Simulation summary

[HSE06@PBE] MgZn5O6 (P3m1), (10-10) plane strained biaxially by +1.6%: calculated Eg (direct) = 2.579 eV
[PBE] Mg2In2O5 (P63/mmc), +1% biaxial strain in the (11-20) plane: calculated Eg (direct) = 1.562 eV
[r2SCAN] Ba2TiSnO6 (P4/mmm), (001) plane strained biaxially by +2%: calculated Eg (direct) = 2.405 eV
[HSE06@PBE] HfZrSe4 (P21/m), -3% uniaxial strain along [100], other dimensions held: calculated Eg (direct) = 1.575 eV
[PBEsol] Sn2ZrPbO6 (P4/mmm): calculated Eg (direct) = 1.330 eV
[LDA] BaPbZr2O6 (Amm2): calculated Eg (direct) = 3.697 eV
[PBE] SiGe5N8 (I-4), (001) plane strained biaxially by -2%: calculated Eg (direct) = 2.252 eV
[SCAN] GaAl7As8 (P-4m2): calculated Eg (direct) = 1.741 eV